At the r²SCAN on r²SCAN+rVV10 geometries level, a surface O atom (bonded to 2 Al, and to C of the adsorbate; 0.2 Å above the adsorbate-free surface's top heavy atom) beside intact adsorbed COS on bare, unpassivated (0001) surface of the α polymorph of Al2O3 (adsorbed at a surface density of 0.73 × 10¹⁴ per cm²) shows a ground-state q_Bader(O) of -1.41 e and an O Bader charge (core-hole state, incl. hole charge) of -0.84 e.
At the RPBE//rev-vdW-DF2 level, the reaction SiH3CH3* → CH3* + SiH3* on Si-terminated tetragonal MoSi2(112) precovered with 4.0 PF3 per nm² (simulation cell of 1.24 nm² in the surface plane) (remark: the surface itself rearranges; the layer rearranges into a lower form than its reference; the layer has a lower arrangement that the search missed; counts from the reactant's rearranged layer; the top may be too high, as its layer is in a higher form than the reactant's; the search may have missed a lower arrangement of the layer; only an estimate, as no saddle converged; the reactant is unbound in this method, so this means little) shows an ETS − EIS, with the adsorbed reactant as initial state of 1.86 eV.
According to r²SCAN molecular dynamics, the recoil ejection of Hf from the surface of hydroxylated monoclinic HfO2(-111), with 2.3 terminal OH, 2.3 bridging OH and 2.3 H2O per nm² (T = 0 K, cell area A = 1.31 nm², outward recoil ⊥ surface, Hf bound to 6 substrate O atoms, height −2.31 Å relative to the topmost atom) (remark: not checked against measurements) has an outward E_kin of HfO(OH)2 after escape (estimate for 22 eV recoil) of 1.42 eV and an outward E_kin of HfO(OH)2 after escape (estimate for 34.91 eV recoil) of 13.71 eV.
According to r²SCAN+rVV10, the reaction Hf* + 4 F* + H2(g) → Hf vacancy + HfHF3(g) + HF(g) at a top Hf atom (originally bonded to 6 F) on non-crystalline HfOF2 (lateral cell area of 1.39 nm²) (remark: this method missed its lab check on which materials etch; one site of one small amorphous model) has an overall energy of reaction per atom etched of 5.11 eV.
At the r²SCAN+rVV10 level, the reaction Zn-O + H2 → Zn-H + H-O of one molecule with one Zn-O bond in amorphous Zn2SiO4 (at one 3.36 Å bond picked for a low transition state, with the attacked Zn bonded to 3 O, and the leaving O to 1 Si and 2 Zn at angles of 65°, 113° and 139° to the bond) (remark: barely checked against measurements; a learned potential made the glass; other bonds change too; probably about 0.2 eV too low, to judge by coupled cluster on molecules; the search is unsure in glasses with a metal; reducing the cations instead may be far more favourable; the attacked bond doesn't fully break; a higher saddle may lie on the way) shows an activation energy Ea from the lowest-energy pre-reaction state at the bond of 0.28 eV.
According to r²SCAN+rVV10, the etch step *Sn + *OH + HBr(g) → *Sn-Br + H2O(g) (HBr turning OH into H2O; once the site has reacted with 1 HBr) on bare SnO2 rutile (110) (periodic slab with a lateral area of 1.29 nm²) (remark: sensitive to the slab's thickness) has a zero-point vibrational energy (ZPVE) correction to the reaction energy, with reactants and products at infinite separation of 0.05 eV.
At the transition-state theory on RPBE//r²SCAN+rVV10 level, the etch step (*O)3SiF + HCl(g) + NH3(g) → (*O)2SiClF + *OH + NH3(g) (HCl breaking the Si-O back bond, with NH3 as the proton's relay) on a-SiO2 (4.1 OH/nm²) (cleavage of the 1.63 Å bond of the Si initially coordinated by F at 1.58 Å and O at 1.60, 1.61 and 1.63 Å, cell area 1.45 nm²) (remark: r2SCAN+rVV10 missed its lab check on barriers; a higher saddle may lie on the way; a proton is already shared or passed in the adsorbed state; one patch of a glass that a learned potential made; one site of one small amorphous model; the reference surface relaxed to a lower form; the saddle covers only a later part of the step; the surface is metastable, as it has a lower form) shows a log10 k (k in s⁻¹, reaction from the adsorbed state, 25 °C) of -10.2, a log10 k (k in s⁻¹, reaction from the adsorbed state, 250 °C) of -0.4 and a log10 k (k in s⁻¹, reaction from the adsorbed state, 600 °C) of 4.9.
According to r2SCAN meta-GGA, an O vacancy with added H and OH near the interface of SiO2 on Si(001) (model 3) (5.6 Å into the a-SiO2 from interface 1) (remark: one site in one model; a lower structure may be missing; not checked against measurements) has a passivation reaction energy (negative if exothermic) exchanging atoms with H2 molecules and O2 molecules at a Fermi level at mid-gap of Si of -4.84 eV and a passivation reaction energy (negative if exothermic) from H2O (Fermi level at mid-gap of Si) of -2.36 eV.
At the G0W0@ωB97X-D3(BJ)//ωB97X-D3(BJ) level, gaseous Ga(CH2tBu)Cl2 (name: dichloro(neopentyl)gallium) (remark: not checked against measurements) shows a binding energy of occupied level 14, counted from the highest, with levels of like energy grouped of 18.3 eV, a binding energy of occupied level 15, counted from the highest, with levels of like energy grouped of 22.4 eV, a binding energy of occupied level 16, counted from the highest, with levels of like energy grouped of 22.6 eV, a binding energy of occupied level 17, counted from the highest, with levels of like energy grouped of 24.3 eV, a binding energy of occupied level 18, counted from the highest, with levels of like energy grouped of 24.9 eV and a binding energy of occupied level 19, counted from the highest, with levels of like energy grouped of 26.6 eV.
At the r²SCAN with a full core hole level, an O atom (neighbours Zn at 2.04 Å (which has 5 O), In at 2.06 Å (6 O), In at 2.13 Å (6 O), Ga at 2.25 Å (5 O)) in amorphous In-Ga-Zn oxide (In:Ga:Zn = 3:1:2) (defect-free, quenched sample 7, 1 eV broadening, energy scale calibrated to ZnO's measured peak) (remark: such values missed their lab check; a learned potential made the glass) shows a photon energy at which the O K-edge absorption cross section first reaches 0.25 Mb of 531.18 eV, an O K-edge XAS centroid (528–548 eV) of 538.59 eV, an O K-edge XANES peak energy (peak 1 of 4) of 532.4 eV, a position of the 2nd of 4 oxygen K-edge absorption peaks of 534.6 eV, a hν at O K-edge XAS peak 3 of 4 of 537.8 eV and an E_peak (O K-edge XAS, peak 4 of 4) of 541.0 eV.
At the HSE06+D3(BJ)//r²SCAN+rVV10 level, a 4-atom Pd cluster on bare Si(100), with buckled dimers (p(2×2)) (lowest form found, unreacted with the surface) (remark: the same calculation in r2SCAN+rVV10 missed its lab check; an atom lies within the surface; includes the cost of raising sunken adatoms to the surface; the intact adatom is only metastable; rests on an intact structure that is metastable against reacting with the surface; the flat form isn't level) shows a −E_form per atom of the adsorbed cluster, relative to isolated adatoms (positive = stable) of 0.10 eV.
According to harmonic transition-state theory on RPBE//rev-vdW-DF2, Al(CH3CH(CH2)CH3)(acac)* decomposition to Al(CH3CH(CH2)CH3)* + acac* over RuAl(110) (Al/Ru-terminated) (acac: acetylacetonate) (remark: DFT didn't follow the whole path) has a 200 °C forward rate constant, log10(k/s⁻¹) of 6.3, a 300 °C forward rate constant, log10(k/s⁻¹) of 7.7, a 400 °C forward rate constant, log10(k/s⁻¹) of 8.7 and a common logarithm of the rate constant of the back reaction in s⁻¹ per site, at 300 °C and unit coverages of 8.7.